DFT results

AlHg$_2$AgTe$_4$ (I$\bar{4}$2m, no. 121); r2SCAN+rVV10 with the gap of HSE06, with independent particles; film's extinction coefficient k at 248 nm 1.74; film's refractive index n at 248 nm 2.61
1T-TiTe2 (P-3m1); r2SCAN, with independent particles; film's extinction coefficient k at 248 nm 1.80; film's refractive index n at 248 nm 1.52
V$_2$GdO$_4$ (Fddd, no. 70); r2SCAN+U with the gap of HSE06, with independent particles; film's extinction coefficient k at 248 nm 0.44; film's refractive index n at 248 nm 2.29
Tb2Ni2Zn (Immm); r2SCAN, with independent particles; film's extinction coefficient k at 248 nm 1.98; film's refractive index n at 248 nm 1.32
Cu11V6O26 (P-1); r2SCAN+U with the gap of HSE06, with independent particles; film's extinction coefficient k at 248 nm 0.75; film's refractive index n at 248 nm 2.70
La4N3H (R-3m); r2SCAN, with independent particles; film's extinction coefficient k at 248 nm 1.29; film's refractive index n at 248 nm 2.24
Sc6SbO12 (R-3); r2SCAN, with independent particles; film's extinction coefficient k at 248 nm 0.07; film's refractive index n at 248 nm 2.52
Th6Mn23-type Fe$_{23}$Y$_6$ (Fm$\bar{3}$m, no. 225); r2SCAN, with independent particles; film's extinction coefficient k at 248 nm 2.09; film's refractive index n at 248 nm 1.48